First-principles data

Crystal & Symmetry & System & Functional & Remark & Mean atomic volume [A^3/atom] \\
\hline
CoMnGe & P6$_3$/mmc, no. 194 & uniaxial [11$\bar{2}$0] strain of -1.5% & HSE06 & doubtful & 13.2 \\